Calculated properties

[PBEsol+DMFT at 600 K with a fixed double counting, paramagnetic] Ir4Cu3CaO12 (Im-3, cubic), double counting: fixed, kelvin: 600: E_g (DMFT, paramagnetic) = 0.0 eV, mass enhancement m*/m from DFT+DMFT = 1.3, electronic specific heat coefficient γ per formula unit from dynamical mean-field theory = 32.1 mJ/(mol K²), DMFT long-time local moment along one axis in the paramagnetic state, maximum over sites = 0.4 Bohr magnetons, largest instantaneous local magnetic moment along one axis from DMFT = 0.84 Bohr magnetons
[r2SCAN+U] Rh3Fe5O12 (P1, triclinic): crystal density = 6.24 g/cm³, decomposition energy (negative if stable) = 35 meV atom⁻¹
[HSE06] MgS2O7 (Cm, monoclinic): net spin moment = 0.00 Bohr magnetons per atom
[HSE06] CuYbTeF (P4/nmm, tetragonal): calculated energy gap = 2.42 eV
[r2SCAN] CuAgTl2Te2 (P4/nmm, tetragonal): net spin moment = 0.00 Bohr magnetons per atom
[r2SCAN] NiPrSrO4 (Cmmm, orthorhombic): crystal density = 6.52 g/cm³, decomposition energy (negative if stable) = -37 meV atom⁻¹
[HSEsol] TaKS3 (Cmc21, orthorhombic): net spin moment = 0.00 Bohr magnetons per atom
[PBE] BiTi6Sb (P-4m2, tetragonal): mean atomic volume = 18.2 Å³ per atom